First-principles data

r²SCAN predicts that Zn on Ni's site in amorphous Ni50Ta50 (mean over sites) (remark: this method missed its lab check; a learned potential made the glass; only 2 sites gave a value; sites were chosen for an easy hop of the host's atom) has an activation energy of the vacancy hop relative to Ni's own (barrier difference less binding) of 0.04 eV.
PBEsol on r2SCAN geometries predicts that Mg on Ni's site in amorphous Ni50Zr50 (mean over sites) (remark: the same calculation in r2SCAN missed its lab check; a learned potential made the glass; only 1 site gave a value; sites were chosen for an easy hop of the host's atom) has an activation energy of the vacancy hop relative to Ni's own (barrier difference less binding) of -0.52 eV.
RPBE on r2SCAN geometries predicts that Be substituted at the Ni position in non-crystalline Ni₅₀Zr₅₀ (mean over sites) (remark: the same calculation in r2SCAN missed its lab check; a learned potential made the glass; only 2 sites gave a value; sites were chosen for an easy hop of the host's atom) has an activation energy of the vacancy hop relative to Ni's own (barrier difference less binding) of 0.13 eV.